Compound, Space group, Method, Remark, ΔH_mix from the I4/mmm end members In and Al [meV atom⁻¹]
tetragonal AlIn, "P4/mmm, no. 123", AM05, doubtful: the cell and its end members may not have kept one structure, 192.4